Task: estimate the PBEsol result for the (0001) surface plane of Ca$_6$Sn$_2$O (calcium tin oxide) (P$\bar{3}$m1) (11.3 Å thick film).
Answer: work function 3.3 eV

Task: estimate the HISS result for the neutral lithium interstitial (Li$_{i}$) in TaW$_2$SnS$_8$ (tantalum tungsten tin sulfide) (Imm2) (24-atom host supercell) (remark: doubtful: the cells may differ in a second way, such as a distortion that only some of them made, so their differences needn't come from the stated change).
Answer: density of states within about 0.4 eV of the Fermi level 0.181 states/eV per atom

Task: estimate the MS1 result for intermetallic Nb$_8$TaAl$_3$Mo$_4$ (Pm$\bar{3}$m) (remark: doubtful: it includes the strain energy of another functional's geometry).
Answer: formation energy -0.1 eV per atom

Task: estimate the HSE06 result for Cd$_4$Mg$_2$S$_4$SeTe (Cm).
Answer: volume 27 Å³ per atom

Q: What does r2SCAN give for phosphorus substituting for silicon (P$_{Si}$) (site 3 of 3) in GeSi$_5$Sn$_4$ (I$\bar{4}$m2) (1 of 15 replaced)?
A: The calculated gap between filled and empty levels is 0.000 eV.

Task: estimate the SOGGA result for the (100) surface of SrV3O8 (C2/m) (12.9 Å film).
Answer: net magnetic moment 0.1 μB per atom

Task: estimate the LDA result for the (110) surface plane of Ba$_3$O (barium oxide) (Cmme) (12.0 Å thick film).
Answer: work function 2.4 eV

Task: estimate the LDA (VWN) result for NiSnSb (nickel tin antimonide) (R$\bar{3}$m).
Answer: density of states within about 0.4 eV of the Fermi level 0.513 states/eV per atom

Task: estimate the r2SCAN result for the (11-20) surface of ScNbC2 (P63/mmc) (8.0 Å film).
Answer: work function 3.5 eV

Q: What does r2SCAN give for the neutral niobium vacancy (V$_{Nb}$) in Mg$_4$ZrNb$_3$N$_8$ (magnesium zirconium niobium nitride) (R$\bar{3}$m) (32-atom simulation cell, with respect to the elemental phases)?
A: The formation energy is 4.5 eV.

Task: estimate the PBEsol result for Bi$_3$O$_{12}$SbW$_2$ (Cm).
Answer: mean distance from Bi to its 6 nearest neighbours 2.423 Å and mean distance from Sb to its 6 nearest neighbours 2.360 Å

Q: What does r2SCAN give for an intermetallic VW(001) slab (Imma) (17.4 Å thick film)?
A: The work function is 4.9 eV.

Q: What does WC give for the (001) surface plane of Hf$_4$AuS$_8$ (hafnium gold sulfide) (F$\bar{4}$3m) (15.6 Å thick film)?
A: The density of states within about 0.2 eV of the Fermi level is 0.296 states/eV per atom.

Q: What does r2SCAN+D3(BJ)-ATM give for indium substituting for zinc (In$_{Zn}$) (site 1 of 3) in Cd$_5$Se$_6$Te$_2$Zn$_3$ (R3m) (1 of 9 replaced) (remark: doubtful: it includes the strain energy of another functional's geometry)?
A: The substitution energy is 0.7 eV.

Q: What does PBEsol give for the (001) surface of TiMoSi (Pnma) (16.1 Å film)?
A: The density of states within about 0.2 eV of the Fermi level is 0.602 states/eV per atom.

Q: What does PBEsol give for an AlInPSb(010) slab (Cc) (8.5 Å thick film)?
A: The ionization potential is 5.1 eV.